First-principles data

crystal & case & theory & remark & work function [eV] & change in work function from the unmodified surface [eV] \\
\hline
cubic TaN(100) + 10.4 H/nm² (adsorbed on the bare surface) & 0.77 nm² supercell & rev-vdW-DF2//r2SCAN+rVV10 & a rebuilt layer, which a real surface needn't reach; the slab may be too thin; the starting surface has a lower form & 4.02 & 0.51 \\